DFT results

Mo1 Nb1 Se3 Te1 (space group P3m1, No. 156) | DFT-LDA | density of states within about 0.2 eV of the Fermi level: 0.704 states/eV per atom
Co2 Ge2 Sr1 (space group I4/mmm, No. 139) | MS2 | density of states within about 0.2 eV of the Fermi level: 0.304 states/eV per atom